DFT results

Sr3W2O9 (No. 15) by HSE → volume per atom 13 A^3/atom
Ho2Mg (103) surface (No. 139) by r²SCAN+rVV10 → surface formation energy 1.1 J/m²
Ca(N3)2 (Fddd) by r²SCANh, of the electrons alone, at long wavelengths → birefringence 0.372, refr. index 1.712
LiTmSiO4 (Pnma) by r²SCAN+rVV10 (remark: 4f moments left out) → net magnetization 0.0 μ_B/atom